Simulation summary

La3Y2ScO6 (C2/m) by r2SCAN meta-GGA -> LaYO2–LaScO2 mixing energy (R-3m endmembers as reference) 4.625 meV atom⁻¹
La3YSc2O6 (C2/m, monoclinic) by mBEEF (remark: doubtful: it includes the strain energy of another functional's geometry) -> LaYO2–LaScO2 mixing energy (R-3m endmembers as reference) 2.848 meV atom⁻¹